Q: What does r2SCAN give for the (Sn(Hf)–Ta(Hf)) defect complex in baddeleyite-type HfO2?
A: The metastable transition level above valence band (+1/0) is 3.74 eV and the metastable transition level above valence band (0/-1) is 3.38 eV.